Computed values

r²SCAN+rVV10 predicts that a single W adatom on Mo(110) with Sb in a quarter of its top layer (remark: not checked against measurements; a lower site may have been missed; the adatom is metastable, as it's lower once it enters or rearranges the surface; it may sink or react before it hops; the adatom is partly embedded, or the surface buckles under it; the added element's arrangement is assumed) has a barrier for exchange with a surface atom of 0.291 eV.
RPBE predicts that a single Cu adatom on two layers of pseudomorphic Au on Ru(0001) (remark: not checked against measurements; the adatom is metastable, as it's lower once it enters or rearranges the surface; the added element's arrangement is assumed) has a barrier for exchange with a surface atom of 0.678 eV.
DFT-PBEsol gives a lone Ta adatom on 3% biaxially compressed Au(111) (remark: not checked against measurements; the adatom is metastable, as it's lower once it enters or rearranges the surface; functionals disagree on its spin) a barrier for exchange with a surface atom of 0.260 eV.